Computed values

RPBE harmonic vibrations run on Pt3Ag/Rh/Ir(111) at +2% strain, 150 °C finished: ν(C–O) of atop CO = 2049 cm^-1